With r²SCAN+rVV10, we obtain for a monolayer of Al2Se2Te adopting the α-In2Se3 structure, layer sequence Se–Al–Te–Al–Se from top to bottom (clamped-lattice coherent switching out of the fourfold-below, sixfold-above state, path coordinate s taken over all atoms) (remark: not checked against measurements) a vertical position of the middle anion relative to the mean of the two metal heights (positive up) at s = 2.19 Å of 0.06 Å and a vertical position of the middle anion relative to the mean of the two metal heights (positive up) at s = 2.51 Å of 0.00 Å.